When WBaAs<sub>3</sub> (space group C2/m) (at 1.5 GPa) is calculated with TM, the DOS within ~0.2 eV of E<sub>F</sub> is 0.372 states/eV per atom.

We ran PBEsol on BaZnIn3 (space group I-4m2) and found that its K<sub>0</sub> is 44 GPa.

When In<sub>2</sub>O<sub>3</sub> (indium oxide) (space group R-3) (applied [11-20]–[1-100] shear of +0.75%) is calculated with PBEsol, the min. optical phonon freq. at Γ (imag. as negative) is 107.7 cm⁻¹.

We ran MGGAC on ordered Mg<sub>0.5</sub>Zn<sub>0.5</sub>S (space group R-3m) and found that its theoretical direct band gap is 3.146 eV.